formula; symmetry; case; theory; remark; result
Mg2CdZn2Se5(100) surface; I-4m2, #119; 6.2 Å thick film; PBEsol+D3; -; VBM depth below vacuum 5.57 eV
RbNa2Au3Bi2; R-3m, #166; -; SOGGA11; doubtful: the gap is so narrow that the bands may be inverted; conduction-band effective mass 0.15 m_e